Simulation summary

Mg2Zn2S3Se (P3m1), (11-20) surface, 3.9 Å film
functional: r2SCAN+SOC
remark: doubtful: it includes the strain energy of another functional's geometry
E_surf: 0.46 J m-2

rock-salt TiN (Fm-3m), (110) surface, 7.5 Å film
functional: DFT (PBE)
E_surf: 2.69 J m-2

wolframite-type MgWO4 (P2/c), (010) surface, 17.3 Å film
functional: DFT (PBE)
E_surf: 0.45 J m-2

CsCl-type SrCd, (110) facet, slab thickness = 14.0 Å
functional: r2SCAN meta-GGA
E_surf: 0.56 J m-2

silver (Ag), (111) facet, slab thickness = 9.6 Å
functional: DFT (PBEsol)
remark: doubtful: it includes the strain energy of another functional's geometry
E_surf: 1.01 J m-2
experiment: Ag (Fm-3m): mean surface energy = 1.14 J/m² (crystal-vapor)

ordered RuGe0.5Si0.5 (#4), (001) facet, slab thickness = 9.6 Å
functional: DFT (PBE)
E_surf: 2.09 J m-2

A-lanthanum oxide, (0001) facet, slab thickness = 12.1 Å
functional: DFT-LDA
E_surf: 0.96 J m-2

corundum V2O3 (R-3c), (0001) surface, 4.7 Å film
functional: DFT (PBEsol)
E_surf: 1.88 J m-2

Co2NiSi6 (Immm), (100) surface, 3.8 Å film
functional: PET-OMAD-S (machine-learned potential)
E_surf: 1.80 J m-2

ordered Mg0.25Cd0.25Zn0.5S (#156), (11-20) facet, slab thickness = 9.8 Å
functional: PBE+D3(BJ)
remark: doubtful: it includes the strain energy of another functional's geometry
E_surf: 0.68 J m-2

PbSnSSe (#160), (11-20) facet, slab thickness = 6.3 Å
functional: DFT (PBE)
remark: doubtful: it includes the strain energy of another functional's geometry
E_surf: 0.37 J m-2

beta-cobalt, (001) facet, slab thickness = 8.7 Å
functional: RPBE
remark: doubtful: it includes the strain energy of another functional's geometry
E_surf: 2.18 J m-2
experiment: Co (Fm-3m): mean surface energy = 2.282 J/m² (high temperature, near melting point)

h-BN-type magnesium oxide, (10-10) facet, slab thickness = 15.2 Å
functional: rigid-ion Morse (force field)
E_surf: 1.08 J m-2
experiment: MgO (Fm-3m): mean surface energy = 1 J/m² (298 K, in vacuum or inert gas)

PtCu (#166), (10-11) facet, slab thickness = 6.9 Å
functional: SevenNet-0 (machine-learned potential)
E_surf: 1.60 J m-2

TiWCP (R3m), (11-20) surface, 6.3 Å film
functional: PET-OMat-S (machine-learned potential)
E_surf: 1.90 J m-2

Ga2AlAs3 (#44), (010) facet, slab thickness = 6.0 Å
functional: DFT (PBEsol)
E_surf: 0.72 J m-2

Hf4C3N (#166), (11-20) facet, slab thickness = 6.5 Å
functional: DFT (PBE)
remark: doubtful: it includes the strain energy of another functional's geometry
E_surf: 3.47 J m-2

TaRe2 (I4/mmm), (110) surface, 6.7 Å film
functional: DFT (PBEsol)
E_surf: 3.03 J m-2

2H-indium arsenide, (10-10) facet, slab thickness = 7.4 Å
functional: RPBE
remark: doubtful: it includes the strain energy of another functional's geometry
E_surf: 0.32 J m-2
experiment: InAs (F-43m): surface energy = 0.43 J/m² (single crystal, (110) face, indentation)

NiAs-type ZrTe (P63/mmc), (11-20) surface, 5.6 Å film
functional: PET-OMAD-S (machine-learned potential)
E_surf: 0.97 J m-2

LiAlS2 (P3m1), (11-20) surface, 9.4 Å film
functional: PET-OMat-S (machine-learned potential)
E_surf: 0.27 J m-2

Zn5S3Se2 (R3m), (11-20) surface, 5.8 Å film
functional: DFT (PBEsol)
E_surf: 0.47 J m-2

TaCu (R-3m), (10-10) surface, 4.8 Å film
functional: EAM (force field)
E_surf: 2.01 J m-2

RuCuAl4 (#97), (100) facet, slab thickness = 8.9 Å
functional: rev-vdW-DF2
remark: doubtful: it includes the strain energy of another functional's geometry
E_surf: 1.76 J m-2

rock-salt MgS (Fm-3m), (001) surface, 12.9 Å film
functional: DFT (PBEsol)
E_surf: 0.50 J m-2

NiMoP2 (#194), (10-10) facet, slab thickness = 14.5 Å
functional: optB88-vdW
remark: doubtful: it includes the strain energy of another functional's geometry
E_surf: 1.90 J m-2

MnCoB4 (#25), (110) facet, slab thickness = 4.7 Å
functional: DFT-LDA
remark: doubtful: it includes the strain energy of another functional's geometry
E_surf: 2.82 J m-2

ZrRuN2 (#166), (11-20) facet, slab thickness = 6.6 Å
functional: DFT (PBE)
E_surf: 2.55 J m-2

ZrTiN (#31), (100) facet, slab thickness = 4.7 Å
functional: DFT (PBEsol)
remark: doubtful: it includes the strain energy of another functional's geometry
E_surf: 2.52 J m-2

RuNi (#123), (110) facet, slab thickness = 16.5 Å
functional: DFT (PBEsol)
remark: doubtful: it includes the strain energy of another functional's geometry
E_surf: 2.93 J m-2

PtPdSi2 (#31), (100) facet, slab thickness = 3.6 Å
functional: DFT (PBEsol)
remark: doubtful: it includes the strain energy of another functional's geometry
E_surf: 1.42 J m-2

NbMoCN (#156), (11-20) facet, slab thickness = 8.8 Å
functional: r2SCAN meta-GGA
remark: doubtful: it includes the strain energy of another functional's geometry
E_surf: 2.47 J m-2